First-principles data

zinc-blende aluminium phosphide (space group F-43m), (1 1 0) slab, d_slab = 9.7 Å | rSCAN (remark: doubtful: it includes the strain energy of another functional's geometry) | γ_surf: 1.04 J m-2
D022 TaAl3 (space group I4/mmm), (100) surface, 15.3 Å film | RPBE (remark: doubtful: it includes the strain energy of another functional's geometry) | γ_surf: 1.93 J m-2
ordered Cd0.5Zn0.5S (space group P3m1), (11-20) slab, d_slab = 7.9 Å | PBEsol+D3(BJ) | γ_surf: 0.66 J m-2
Ta2BP (space group R-3m), (11-20) surface, 6.7 Å film | revPBE (remark: doubtful: it includes the strain energy of another functional's geometry) | γ_surf: 2.36 J m-2